Q: What does DFT (PBEsol) give for CoNi6Cu in P4/mmm?
A: The density of states within about 0.4 eV of the Fermi level is 1.256 states/eV per atom, the spin polarisation near the Fermi level is -62.26 % and the largest spin moment on one atom is 1.774 μB.

Task: estimate the DFT (PBEsol) result for the neutral C_N defect in Nb2CN in Cmc21 (cell size N_atoms = 32).
Answer: density of states within about 0.4 eV of the Fermi level 0.553 states/eV per atom

Q: What does rMS-RPBEl give for the Ba_Ca defect (12-fold site) in SrCa8Mg4 in I4/mmm (x_Ba = 12.5%)?
A: The density of states within about 0.4 eV of the Fermi level is 0.983 states/eV per atom.

Task: estimate the r2SCAN meta-GGA result for theta-CuGa2.
Answer: density of states within about 0.4 eV of the Fermi level 0.244 states/eV per atom

Task: estimate the r2SCAN meta-GGA result for the P_C defect (site 5 of 5) in Si6C5Ge in Pm (x_P = 5%).
Answer: density of states within about 0.4 eV of the Fermi level 0.103 states/eV per atom

Task: estimate the HSE12s result for the neutral Se_Co defect in Co4PdSe8 in I-4m2 (cell size N_atoms = 26).
Answer: density of states within about 0.4 eV of the Fermi level 0.355 states/eV per atom

Task: estimate the HSE12s result for NbO in Pm-3m.
Answer: density of states within about 0.4 eV of the Fermi level 0.249 states/eV per atom

Q: What does HSE06 hybrid DFT give for the Ir_Co defect in FeCoSi in Pnma (x_Ir = 12.5%)?
A: The density of states within about 0.4 eV of the Fermi level is 0.221 states/eV per atom, the spin polarisation near the Fermi level is -2.02 %, the net spin moment of the cell is 31.95 μB and the largest spin moment on one atom is 3.156 μB.

Task: estimate the r²SCAN+rVV10 result for the W_Zr defect in ZrIr2Pd in P4/mmm (site fraction 1/8).
Answer: density of states within about 0.4 eV of the Fermi level 0.628 states/eV per atom

Q: What does r2SCAN meta-GGA give for the Al_Sn defect in AuInSn in P42/mmc (site fraction 1/8)?
A: The density of states within about 0.4 eV of the Fermi level is 0.337 states/eV per atom.

Task: estimate the DFT-LDA result for the Ge_Si defect in Hf2Cr3Si in P63/mmc (x_Ge = 25%).
Answer: density of states within about 0.4 eV of the Fermi level 0.933 states/eV per atom

Q: What does DFT (PBEsol) give for the Ge_Si defect (next to 3 Hf and 6 Pt) in ScHfPt4Si2 in Amm2 (x_Ge = 25%)?
A: The density of states within about 0.4 eV of the Fermi level is 0.344 states/eV per atom.

Task: estimate the r2SCAN meta-GGA result for the Pb_W defect in WRh3 in P63/mmc (site fraction 1/6).
Answer: density of states within about 0.4 eV of the Fermi level 0.698 states/eV per atom

Task: estimate the HISS result for the Ag_Pd defect (14-fold site) in Pd3Si in I-4 (x_Ag = 8.33%).
Answer: density of states within about 0.4 eV of the Fermi level 0.282 states/eV per atom

Task: estimate the r²SCAN-L result for the In_Cd defect in CsRbCd2Sb2 in P4mm (site fraction 1/8).
Answer: density of states within about 0.4 eV of the Fermi level 0.085 states/eV per atom

Task: estimate the HSE06 hybrid DFT result for Y5Zr3N8 in R-3m.
Answer: density of states within about 0.4 eV of the Fermi level 0.185 states/eV per atom

Task: estimate the r²SCAN+rVV10 result for the Zr_Al defect in tau-MnAl (site fraction 1/16).
Answer: density of states within about 0.4 eV of the Fermi level 0.531 states/eV per atom, spin polarisation near the Fermi level -37.04 %, net spin moment of the cell 41.56 μB and largest spin moment on one atom 2.833 μB

Q: What does DFT (PBEsol) give for the neutral V_Mg defect (site 1 of 2) in Mg4Pt5Cu in P4/mmm (cell size N_atoms = 40) (remark: doubtful)?
A: The density of states within about 0.4 eV of the Fermi level is 0.305 states/eV per atom.

Q: What does DFT (PBEsol) give for Zr substituting for W in MnP-type WP in Pnma (1 in 16)?
A: The density of states within about 0.4 eV of the Fermi level is 0.466 states/eV per atom.

Task: estimate the rev-vdW-DF2 result for the Cl_C defect (next to 3 Hf and 3 Zr) in Hf3Zr2C2N3 in Cm (site fraction 1/6).
Answer: density of states within about 0.4 eV of the Fermi level 0.267 states/eV per atom

Task: estimate the DFT-LDA result for a neutral Pd-on-Si antisite in BaPdGeSi2 in I4mm (45-atom cell).
Answer: density of states within about 0.4 eV of the Fermi level 0.356 states/eV per atom

Task: estimate the r2SCAN meta-GGA result for Zr5N5O2 in C2/m.
Answer: density of states within about 0.4 eV of the Fermi level 0.111 states/eV per atom

Task: estimate the TM result for Y2NiZn7 in P-4m2.
Answer: density of states within about 0.4 eV of the Fermi level 0.593 states/eV per atom

Task: estimate the r²SCAN+rVV10 result for the Sb_Ir defect in Ti3IrO in I4/mcm (site fraction 1/8).
Answer: density of states within about 0.4 eV of the Fermi level 0.747 states/eV per atom